| Compound | Symmetry | System | Theory | Remark | Net spin moment of the cell [μB] | Largest spin moment on one atom [μB] |
|---|---|---|---|---|---|---|
| ordered Si₀.₅Ge₂.₅N₄ | Pm, no. 6 | Ga-for-Ge substitution (site 5 of 5), 1 in 10 | revPBE | doubtful | 0.174 | 0.033 |
| InGaZnO4 | R3m | Cd substituting for Ga, 1 in 4 | GGA-PBE | doubtful: the moment doesn't fit the electron count, so bands are partly filled on this k-mesh | 0.898 | 0.136 |
| Ga2Al3P2As3 | Cm | neutral As vacancy (site 2 of 3), 30-atom cell | GGA-PBEsol | - | 0.990 | 0.152 |
| In₂Al₂Se₃Te₃ | - | neutral Te antisite on the In site (5-fold site) in a sheet, 20-atom cell | HSEsol | doubtful: a missing or small moment may come from starting with too little spin, or none | 0.000 | 0.000 |